Computed values

Task: estimate the DFT-LDA result for the (0001) surface plane of hcp Fe [#194] (thickness t = 21.1 Å) (remark: doubtful).
Answer: electronic DOS in a window of about ±0.2 eV centered on the Fermi energy 1.358 states/eV per atom

Task: estimate the GGA-PBEsol result for the (010) surface plane of ordered W0.5Mo0.5 [#74] (thickness t = 8.9 Å).
Answer: electronic DOS in a window of about ±0.2 eV centered on the Fermi energy 0.796 states/eV per atom

Task: estimate the GGA-PBE result for the (110) surface plane of β-LiPb (thickness t = 14.9 Å).
Answer: electronic DOS in a window of about ±0.2 eV centered on the Fermi energy 0.424 states/eV per atom

Task: estimate the GGA-PBE result for the (110) surface plane of Mg-Lu-Li compound MgLuLi2 [#225] (thickness t = 12.5 Å).
Answer: electronic DOS in a window of about ±0.2 eV centered on the Fermi energy 1.046 states/eV per atom

Task: estimate the GGA-PBE result for the (001) surface plane of Co [#227] (thickness t = 7.6 Å).
Answer: electronic DOS in a window of about ±0.2 eV centered on the Fermi energy 1.257 states/eV per atom, spin polarisation in the vicinity of the Fermi level -74.59 % and largest on-site spin moment 1.907 μB

Q: What does GGA-PBEsol give for the (11-20) surface plane of Mg-Zr compound MgZr [#166] (thickness t = 9.1 Å)?
A: The electronic DOS in a window of about ±0.2 eV centered on the Fermi energy is 0.890 states/eV per atom.

Q: What does GGA-PBE give for the (100) surface plane of beta-tin-type InSb (thickness t = 5.8 Å)?
A: The electronic DOS in a window of about ±0.2 eV centered on the Fermi energy is 0.460 states/eV per atom.

Task: estimate the r2SCAN meta-GGA result for α-TiCl3 [R-3] (remark: doubtful: the run may have ended in a false, metastable or unconverged electronic or spin state).
Answer: electronic DOS in a window of about ±0.2 eV centered on the Fermi energy 0.708 states/eV per atom and spin polarisation in the vicinity of the Fermi level 100 %

Task: estimate the GGA-PBEsol result for the (010) surface plane of ordered W0.25Mo0.75 [#65] (thickness t = 11.1 Å) (remark: doubtful).
Answer: electronic DOS in a window of about ±0.2 eV centered on the Fermi energy 0.719 states/eV per atom

Q: What does PBE+D3(BJ) give for the (101) surface of MgHg2 [I4/mmm] (10.5 Å film) (remark: doubtful)?
A: The electronic DOS in a window of about ±0.2 eV centered on the Fermi energy is 0.353 states/eV per atom.

Task: estimate the GGA-PBE result for the (11-20) surface plane of InBP2 [#156] (thickness t = 5.4 Å).
Answer: electronic DOS in a window of about ±0.2 eV centered on the Fermi energy 0.305 states/eV per atom

Q: What does DFT-LDA give for a (11-20) film of CoNiGeSi3 (about 8 Å thick, with Pd for the outermost Co)?
A: The electronic DOS in a window of about ±0.2 eV centered on the Fermi energy is 0.253 states/eV per atom.

Task: estimate the GGA-PBEsol result for the (010) surface plane of hafnium titanium nitride (HfTiN) [#65] (thickness t = 7.5 Å).
Answer: electronic DOS in a window of about ±0.2 eV centered on the Fermi energy 0.926 states/eV per atom

Task: estimate the r2SCAN meta-GGA result for the (11-20) surface plane of Ag [#166] (thickness t = 4.3 Å).
Answer: electronic DOS in a window of about ±0.2 eV centered on the Fermi energy 0.252 states/eV per atom

Q: What does revPBE give for the Ta-Ni-Al compound TaNiAl2 [#119]?
A: The electronic DOS in a window of about ±0.2 eV centered on the Fermi energy is 0.751 states/eV per atom and the average Fermi velocity is 3.214 10⁵ m/s.

Task: estimate the PBE+D3(BJ) result for the (110) surface plane of Ag-Cu-Al compound AgCuAl2 [#99] (thickness t = 9.9 Å).
Answer: electronic DOS in a window of about ±0.2 eV centered on the Fermi energy 0.438 states/eV per atom

Q: What does DFT-LDA give for a (110) film of MgCd (about 8 Å thick, with Ca for the outermost Cd)?
A: The electronic DOS in a window of about ±0.2 eV centered on the Fermi energy is 0.479 states/eV per atom.

Task: estimate the r2SCAN meta-GGA result for a film with its surfaces parallel to the (001) planes of strontium vanadium oxide (Sr2VO4) (roughly 13 angstroms thick).
Answer: electronic DOS in a window of about ±0.2 eV centered on the Fermi energy 0.328 states/eV per atom, spin polarisation in the vicinity of the Fermi level 94.19 % and largest on-site spin moment 0.769 μB

Task: estimate the WC result for the Au-Cu-In compound Au3CuIn2 [#99].
Answer: electronic DOS in a window of about ±0.2 eV centered on the Fermi energy 0.301 states/eV per atom

Task: estimate the PBE+D3(BJ) result for a 2D slab of La2C2IBr [#8] (2 monolayers).
Answer: electronic DOS in a window of about ±0.2 eV centered on the Fermi energy 0.334 states/eV per atom

Q: What does DFT-LDA give for the (11-20) surface plane of V2CO [#166] (thickness t = 8.7 Å)?
A: The electronic DOS in a window of about ±0.2 eV centered on the Fermi energy is 0.658 states/eV per atom.

Task: estimate the PBE+D3(BJ)-ATM+SOC result for the (10-10) surface plane of platinum antimonide (PtSb2) [#164] (thickness t = 6.9 Å).
Answer: electronic DOS in a window of about ±0.2 eV centered on the Fermi energy 0.684 states/eV per atom

Q: What does GGA-PBE give for the Pd-Au compound PdAu [#221] (remark: doubtful)?
A: The electronic DOS in a window of about ±0.2 eV centered on the Fermi energy is 0.652 states/eV per atom.

Task: estimate the WC result for a film with its surfaces parallel to the (100) planes of calcium palladium arsenide (CaPd2As2) (~9 Å thick, indexed on the ordered crystal's axes) (remark: doubtful).
Answer: electronic DOS in a window of about ±0.2 eV centered on the Fermi energy 0.439 states/eV per atom